crystal & symmetry & case & theory & remark & work function φ [eV] \\
\hline
monoclinic BiSnAu2In & C2/m & (0 0 1)-oriented surface, 8.1 Å slab & DFT-PBEsol & - & 4.04 \\
Sc4Co2Au & - & (0001) film, about 14 Å thick (on the ordered crystal's own axes), with Ti for the outermost Sc & DFT-r2SCAN & doubtful & 3.15 \\
AgAl & Fd-3m & (001) surface, 10.0 Å film & r2SCAN+D4 & - & 4.41 \\
CaLa2Pd & - & (100) film, about 11 Å thick (on the ordered crystal's own axes), with Mg for the outermost Ca & DFT-PBEsol & - & 2.99 \\
monoclinic Zn6Ag3Au2 & C2/m & (0 0 1)-oriented surface, 10.0 Å slab & DFT-PBEsol & - & 4.62 \\
tetragonal GaRh3 & I4/mmm & (1 0 0)-oriented surface, 3.8 Å slab & DFT-PBEsol & - & 4.97 \\
La3RhAu & - & (110) film, about 12 Å thick (on the ordered crystal's own axes) & DFT-PBEsol & - & 2.90 \\
trigonal MnAgSe2 & P-3m1 & (10-10)-oriented surface, 9.8 Å slab & DFT-PBEsol & - & 5.13 \\
rhombohedral NiB4 & R-3m & (11-20)-oriented surface, 5.8 Å slab & HSE12s & - & 5.23 \\
Zr2ScN3 & - & (10-10) surface slab, ~11 Å thick ({211} of the parent cubic lattice), outermost N replaced by C & DFT-HSE06 & - & 3.88 \\
tetragonal ZnCu3Ni4 & I4/mmm & (1 0 0)-oriented surface, 9.9 Å slab & r2SCAN+rVV10 & doubtful: the cells may be in different spin or electronic states, so their differences needn't come from the stated change & 5.06 \\
monoclinic VHf2Se3Te3 & Cm & two-dimensional structure, 2 ML & vdW-DF-cx & doubtful & 5.28 \\
tetragonal W8Nb & I4/mmm & (1 0 0)-oriented surface, 19.0 Å slab & DFT-HSE06 & - & 4.34 \\
hexagonal Al3Ga2PtSc3 & P-62m & (10-10)-oriented surface, 17.3 Å slab & HSE12 & - & 3.85 \\
Sn2TiS6 & - & niobium dopant on a titanium site (Nb_Ti) in a sheet, 1/4 substitution & rev-vdW-DF2 & - & 6.33 \\
Co3Ru2 & - & (100) surface slab, ~11 Å thick ({211} of the parent cubic lattice), outermost Ru replaced by Ag & HISS & doubtful & 4.23 \\
tetragonal Np2Se5 & P4_2/nmc & (0 0 1)-oriented surface, 5.2 Å slab & DFT-PBEsol & - & 4.41 \\
trigonal Rh3ZrY2 & P-3m1 & (10-10)-oriented surface, 8.2 Å slab & DFT-PBEsol & - & 3.04 \\
trigonal Sc3GeS2 & P-3m1 & (11-20)-oriented surface, 3.7 Å slab & DFT-r2SCAN & - & 3.55 \\
ScInAlN3 & C2/c & (010) surface, 4.7 Å film & DFT-HSE06 & doubtful & 4.86 \\
rhombohedral PtRu6 & R-3m & (11-20)-oriented surface, 4.0 Å slab & DFT-HSE06 & - & 4.49 \\
UNi2As2 & P4/nmm & (100) surface, 4.1 Å film & DFT-PBEsol & - & 4.48 \\
monoclinic CrCoP2 & P2_1/m & (0 0 1)-oriented surface, 11.6 Å slab & N12 & - & 5.02 \\
tetragonal Ni2Nb & I4/mmm & (0 0 1)-oriented surface, 7.8 Å slab & DFT-HSE06 & - & 5.31 \\
tetragonal Mn5Nb4Zr & P4/mmm & (1 0 1)-oriented surface, 9.0 Å slab & DFT-HSE06 & - & 3.78 \\
rhombohedral AuNb2C & R3m & (11-20)-oriented surface, 7.8 Å slab & DFT-r2SCAN & - & 3.73 \\
monoclinic InCu3Ag2 & Cm & (0 1 0)-oriented surface, 7.6 Å slab & DFT-HSE06 & - & 4.13 \\
monoclinic FeCr4 & C2/m & (1 0 0)-oriented surface, 11.5 Å slab & DFT (LDA) & - & 4.53 \\
La2Pd6P & - & (0001) film, about 11 Å thick (on the ordered crystal's own axes), with Ni for the outermost Pd & DFT-PBEsol & - & 3.71 \\
tetragonal NiRu4Hf5 & P4/mmm & (1 1 0)-oriented surface, 4.5 Å slab & DFT-r2SCAN & - & 4.08 \\
trigonal In2Mg7 & P-31m & (11-20)-oriented surface, 5.5 Å slab & DFT-HSE06 & doubtful: the cells may differ in a second way, such as a distortion that only some of them made, so their differences needn't come from the stated change & 3.81 \\
tetragonal MoNb5 & P4/mmm & (1 1 0)-oriented surface, 9.2 Å slab & HISS & - & 4.69 \\